Calculated properties

Compound; Space group; System; Method; Median mean free path Λ of thermal energy carriers [nm]; Median phonon group velocity (heat-carrying modes) [km/s]; Median lifetime of the phonons responsible for heat conduction [ps]
BaSc2F8; #12; at 300 K; DFT (r2SCAN); 8.4; 2.8; 3.0
Ag3TaTe4; #215; at 300 K; r²SCAN+rVV10; 92; 1.1; 70
Ti6Ge5; #72; at 600 K; DFT (r2SCAN); 16; 3.3; 4.9
CoAl4B2O10; #14; at 600 K; r²SCAN+U; 20; 5.4; 3.1